[DFT-r2SCAN] HfZr2Ni2Pd2P4 [Pm]: resistivity times mean free path along worst axis = 125 ×10⁻¹⁶ Ω m²
[DFT-r2SCAN] CaPd5Au6 [Cmmm, orthorhombic]: resistivity times mean free path along worst axis = 22.5 ×10⁻¹⁶ Ω m²
[DFT-r2SCAN] MgMn3Rh4 [Pmmm, orthorhombic]: resistivity times mean free path along worst axis = 75.4 ×10⁻¹⁶ Ω m²
[DFT-r2SCAN] Ca3Mg7Ag4 [C2/m]: resistivity times mean free path along worst axis = 21.8 ×10⁻¹⁶ Ω m²
[DFT-r2SCAN] MoCoP [Pnma, orthorhombic]: resistivity times mean free path along worst axis = 50.7 ×10⁻¹⁶ Ω m², spin polarisation of current = 28 %
[DFT-r2SCAN] Hf2Cu2Sn [Cmmm, orthorhombic]: resistivity times mean free path along worst axis = 17.3 ×10⁻¹⁶ Ω m²
[DFT-r2SCAN] Zr3Pt4 [R-3]: resistivity times mean free path along worst axis = 28.0 ×10⁻¹⁶ Ω m²
[DFT-r2SCAN] V4Mn3Co [Pmmm]: resistivity times mean free path along worst axis = 18.2 ×10⁻¹⁶ Ω m², spin polarisation of current = 5 %
[DFT-r2SCAN] Na3CeRh2Se6 [C2/m, monoclinic]: resistivity times mean free path along worst axis = 305 ×10⁻¹⁶ Ω m², spin polarisation of current = 75 %
[DFT-r2SCAN] HfRu4Al3 [Pmmm, orthorhombic]: resistivity times mean free path along worst axis = 13.8 ×10⁻¹⁶ Ω m²
[DFT-r2SCAN] Y6AgAl5 [Cmmm, orthorhombic]: resistivity times mean free path along worst axis = 28.4 ×10⁻¹⁶ Ω m²
[DFT-r2SCAN] YMgNi [P-62m, hexagonal]: resistivity times mean free path along worst axis = 23.7 ×10⁻¹⁶ Ω m²